When Ca2AlNO2 (Cmc21) is calculated with DFT-r2SCAN, the static εr is 8.5.
We ran HSE06+D3 on HfPtSSe3 (P3m1) (+4.5% biaxial strain parallel to (0001)) (remark: without LO-TO splitting) and found that its highest Γ-point phonon frequency is 282 cm^-1.